First-principles data

formula, functional, remark, atomic charge of Co in the first reactant from Hirshfeld population analysis [e]
oxidative addition reaction Co(CO)2(NO) + CH3CH2I → Co(C2H5)I(CO)2(NO) in the gas phase, ωB97X-D3(BJ), spin-contaminated, 0.10